{"formula": "CdTe", "case": "point defect Y_Cd, charge +1, atom: Te with 3 Cd at 2.89 Å and 1 Y at 2.95 Å, 3.0 Å from the defect", "xc": "HSE06 ΔSCF on r2SCAN geometries", "remark": "such values missed their lab check, which had only other elements", "Te 3d core-electron binding energy shift (ΔCEBE) relative to the pristine lattice [eV]": 0.35}